crystal	system	functional	remark	ground-state QTAIM charge of Ni [e]	Bader charge on Ni in the core-hole state, including the charge of the hole [e]
bare NiAl(110)	surface Ni atom (bonded to 6 Al and 4 Ni, and to Si and I of the adsorbate; level with the adsorbate-free surface's top heavy atom; one of 2 alike) beside intact adsorbed SiH2I2, coverage 1.08 per nm²	r2SCAN on r2SCAN+rVV10 geometries	partly dissociated, with a bond stretched by over 18%	-1.30	-0.53
bare NiSi(010), in the setting Pnma, whose b is the shortest axis	surface Ni atom (bonded to H and 4 Si, and to Si of the adsorbate; 0.1 Å above the adsorbate-free surface's top heavy atom) beside reacted SiH3 (split into SiH2 (on Ni and Si) and H (on Si)), coverage 0.89 per nm²	r2SCAN on r2SCAN+rVV10 geometries	the thin slab distorts; the surface is metastable, as it has a lower form; other products may be lower	-0.37	0.00